First-principles data

formula  symmetry  system  functional  remark  result
chlorine abstraction from CpTiCl3* by AlCl3* to yield CpTiCl2* and AlCl4* on the Al-terminated (110) surface of γ-TiAl  -  -  rev-vdW-DF2  this method puts whole depositions too far uphill  ΔE_rxn (species adsorbed separately) -0.60 eV
pair of neutral B and Se atoms in vacuum  -  zero of energy at infinitely separated atoms, lowest electronic state obtained  scalar-relativistic r2SCAN  not checked against measurements  E_int at R = 0.8 Å 81.45 eV; E_int at R = 0.9 Å 51.11 eV; E_int at R = 1 Å 30.70 eV; E_int at R = 1.1 Å 16.86 eV; E_int at R = 1.2 Å 7.697 eV; E_int at R = 1.3 Å 1.828 eV
wurtzite-type AlN with erbium substituted on 50% of the cation sites  -  zero external stress, single Al24Er24N48 SQS cell, concerted ferroelectric switching via layered hexagonal geometry  LDA  not checked against measurements  activation barrier for ferroelectric switching 106.6 meV per formula unit; energy difference between the reversed and initial states at fixed dopant positions 6.1 meV per formula unit; spontaneous polarisation along c, taken as half the switched charge 86.1 μC cm⁻²
gas-phase dissociation n-C4H10 → C2H5 + C2H5  -  parent molecule: butane  PBE0-D3(BJ)//ωB97X-D3(BJ)  not checked against measurements  bond dissociation energy at 0 K 3.55 eV
Hf0.5Zr0.5O2 (polar orthorhombic, Pca2_1) co-doped with La on 3.12% and Al on 3.12% of cation sites, with charge-compensating vacancies on 1.56% of the O sublattice  -  stress-free, single Hf15Zr15LaAlO63 special quasirandom structure, collective polarization reversal through the Pbcm intermediate with oxygen crossing the cation planes  HSE06 on r2SCAN+rVV10 geometries  not checked against measurements  activation barrier for ferroelectric switching 165.7 meV per formula unit
lone rhenium atom on a free-standing one-layer 1H-MoS2 membrane with one missing S atom in the top face  -  at its adsorption site for approach from above, sheet supercell of 80 atoms  r2SCAN+rVV10  -  highest occupied level relative to vacuum on the atom side -5.70 eV; lowest unoccupied level relative to vacuum on the atom side -4.23 eV
monoclinic HfO2  P21/c  interstitial Ti, net spin 1 μB at charge -1 and 0 μB at charge -2  HISS  such barriers missed their lab check, and real ones can be far lower  ΔEb for electron capture, q = -1 (classical, from potential energy curves along the configuration coordinate) 0.10 eV; non-radiative electron-capture barrier by Marcus theory, starting from charge state -1 0.09 eV
pair of neutral Si and Ge atoms in vacuum  -  lowest-energy state found, separate α and β spatial orbitals  scalar-relativistic r2SCAN  -  expectation value of the total spin-squared operator S² at r = 0.5 Å 0.00; expectation value of the total spin-squared operator S² at r = 0.6 Å 0.00; expectation value of the total spin-squared operator S² at r = 0.7 Å 0.00; expectation value of the total spin-squared operator S² at r = 0.8 Å 0.00; expectation value of the total spin-squared operator S² at r = 0.9 Å 0.00; expectation value of the total spin-squared operator S² at r = 1 Å 0.00
pristine TiN(100)  -  tetrakis(dimethylamido)molybdenum adsorbed on a full inhibitor layer of bis(dimethylamino)dimethylsilane (bound by SiMe2(NMe2)2 → SiC4H12N* + C2H6N*; 1.1 per nm²), simulation cell cross-section 1.78 nm²  optB88-vdW//r2SCAN+rVV10  not checked against measurements; its electronic state is in doubt  energy of molecular adsorption, with negative values meaning bound -0.92 eV
clean (110) surface of tungsten  -  reaction [S]* + Mo(PhEt)2 → [S]Mo(PhEt)* + PhEt (Mo(PhEt)2 = bis(ethylbenzene)molybdenum) at a full inhibitor layer of butanethiol (bound by BuSH → C4H9* + S* + ½ H2; 2.7 per nm²), simulation cell cross-section 1.48 nm²  rev-vdW-DF2//r2SCAN+rVV10  not checked against measurements; from a constrained structure, not a true saddle  energy barrier with respect to the adsorbed state 2.51 eV
O/ε-TaN(10-11) (atomic adlayer, N-terminated substrate)  -  cell cross-section 1.12 nm^2  RPBE//rev-vdW-DF2  not checked against measurements; the surface itself rearranges; lies above a mixture of thinner and denser layers in rev-vdW-DF2; may be far too high, as forms that rebuild the surface were set aside  integral formation energy per adsorbate at 13.4 nm⁻², referred to gaseous O2 -2.74 eV
BSG oxide with a 4:15 B-to-Si atomic ratio (simulation cell Si30B8O72)  -  reaction Si-O + HF → Si-F + H-O of one molecule with one Si-O bond, one bond chosen as representative, 1.63 Å long, coordination 4 O at the attacked Si and 2 Si at the leaving O, angle at that O 126°  r2SCAN on r2SCAN+rVV10 geometries  the same calculation in r2SCAN+rVV10 missed its lab check on reaction energies; the glass is a bond-switching model  energy of reaction from the separated gas molecule and glass, negative when energetically favored 0.37 eV